KFeHBP2O9 (P-1): theory against experiment

Density. Experiment gives 3.031 g/cm³ (triclinic, single crystal, calculated from X-ray cell). Calculations give 3.03 g/cm³ with r2SCAN+U.